Nb-Pd compound Nb<sub>2</sub>Pd (Fmmm, orthorhombic), Ti substituting for Nb, substitution level 1/18; PBEsol; substitution energy: -0.1 eV